Simulation summary

O vacancy in a stack of orthorhombic Hf0.5Zr0.5O2 between TiN(111) electrodes, (2 Hf, 1 Zr)-coordinated site in the orthorhombic Hf0.5Zr0.5O2 film, 8.6 Å off the outer plane of electrode atoms at interface no. 2, 6.3×10¹³ defects per cm² by HSE06 (remark: one site in one model; includes a false magnetism of the electrode) => charge state at the electrode's Fermi level 0.00 e, number of Bader electrons that the electrode gains from the defect -0.01, shortest distance across the vacancy, Zr-Hf 3.47 Å
an O vacancy in a stack of amorphous Al2O3 between Mo(110) electrodes, 8.9 Å from the electrode's outer plane at interface 1, in the amorphous Al2O3, at a site bonded to 3 Al, 8.9×10¹³ per cm² by LAK (remark: one site in one model) => charge state at the electrode's Fermi level 0.00 e
V_O in a TiN(001)/m-ZrO2(010)/TiN(001) stack, in m-ZrO2, 9.8 Å from the outermost atomic plane of the electrode at interface 1, coordinated by 3 Zr, 9.2×10¹³ cm⁻² by LAK (remark: one site in one model) => charge state at the electrode's Fermi level 0.00 e, number of Bader electrons that the electrode gains from the defect 0.00
V_O in a TiN(001)/m-HfO2(010)/TiN(001) stack, in m-HfO2, 9.5 Å from the outermost atomic plane of the electrode at interface 1, coordinated by 4 Hf, 9.4×10¹³ cm⁻² by HSE06 (remark: one site in one model) => charge state at the electrode's Fermi level 0.00 e, number of Bader electrons that the electrode gains from the defect 0.01, shortest distance across the vacancy, Hf-Hf 3.36 Å
an O vacancy in a stack of monoclinic HfO2(010) between W(110) electrodes with 5.6 more O per nm², 6.5 Å from the electrode's outer plane at interface 1, in the monoclinic HfO2, at a site bonded to 3 Hf, 9.4×10¹³ per cm² by r²SCAN (remark: one site in one model; another charge is nearly as low) => charge state at the electrode's Fermi level 1 e, number of Bader electrons that the electrode gains from the defect 0.40, shortest distance across the vacancy, Hf-Hf 3.41 Å
Al on Hf's site in a stack of monoclinic HfO2(010) between Mo(110) electrodes, in m-HfO2, 10.4 Å from the outermost atomic plane of the electrode at interface 1, coordinated by 7 O, 9.4×10¹³ cm⁻² by HSE06 (remark: one site in one model) => charge state at the electrode's Fermi level -1 e, number of Bader electrons that the electrode gains from the defect -0.24, length of the Al atom's shortest bond, to O 1.85 Å, Bader charge of the Al atom 2.59 e
O vacancy in TiN(001)/a-Al2O3/TiN(001), distance to the outermost electrode plane 5.3 Å, interface 2, in am-Al2O3, coordination 3 Al, sheet density 8.6×10¹³ cm⁻² by LAK (remark: one site in one model) => charge state at the electrode's Fermi level 0.00 e
O vacancy (V_O) in an MIM stack of amorphous Al2O3 with Pt(111) electrodes, distance to the outermost electrode plane 9.0 Å, interface 2, in am-Al2O3, coordination 3 Al, sheet density 9.9×10¹³ cm⁻² by LAK (remark: one site in one model; the charge is unsure; run without spin) => charge state at the electrode's Fermi level 2 e
an O vacancy in a stack of amorphous HfO2 between Ru(0001) electrodes, 7.5 Å from the electrode's outer plane at interface 1, in the amorphous HfO2, at a site bonded to 3 Hf, 10.5×10¹³ per cm² by LAK (remark: one site in one model; the defect moves or rebonds away from this site) => charge state at the electrode's Fermi level 2 e, number of Bader electrons that the electrode gains from the defect 0.82
N_O substitution in the TaN(001)/amorphous Al2O3/TaN(001) sandwich containing 4.8 extra O per nm², distance to the outermost electrode plane 8.8 Å, interface 1, in am-Al2O3, coordination 3 Al, sheet density 8.0×10¹³ cm⁻² by HSE06 (remark: one site in one model) => charge state at the electrode's Fermi level -1 e, number of Bader electrons that the electrode gains from the defect -0.39, length of the N atom's shortest bond, to Al 1.76 Å, Bader charge of the N atom -2.41 e
N on O's site in a stack of monoclinic HfO2(001) between Ti3AlC(001) electrodes, in m-HfO2, 4.6 Å from the outermost atomic plane of the electrode at interface 1, coordinated by 3 Hf, 7.5×10¹³ cm⁻² by r²SCAN (remark: one site in one model) => charge state at the electrode's Fermi level -1 e, number of Bader electrons that the electrode gains from the defect -0.24, Bader charge of the N atom -1.76 e, length of the N atom's shortest bond, to Hf 2.07 Å
oxygen vacancy in an O-excess (6.2 nm⁻²) stack of amorphous Al2O3 between W(110) electrodes, distance to the outermost electrode plane 5.4 Å, interface 1, in am-Al2O3, coordination 4 Al, sheet density 8.8×10¹³ cm⁻² by LAK (remark: one site in one model) => charge state at the electrode's Fermi level 2 e
interstitial oxygen in a stack of amorphous HfO2 sandwiched between TaN(001) electrodes with 4.8 more O atoms per nm², 9.7 Å from the electrode's outer plane at interface 1, in the amorphous HfO2, 8.0×10¹³ per cm² by HSE06 (remark: one site in one model) => charge state at the electrode's Fermi level -2 e, number of Bader electrons that the electrode gains from the defect -0.89, length of the O atom's shortest bond, to Hf 2.05 Å, Bader charge of the O atom -1.34 e
F on O's site in a stack of amorphous SiO2 between Ru(0001) electrodes with 1.1 more O per nm², 7.2 Å from the electrode's outer plane at interface 1, in the amorphous SiO2, at a site bonded to 2 Si, 10.5×10¹³ per cm² by LAK (remark: one site in one model) => charge state at the electrode's Fermi level 0.00 e, number of Bader electrons that the electrode gains from the defect 0.02, Bader charge of the F atom -0.88 e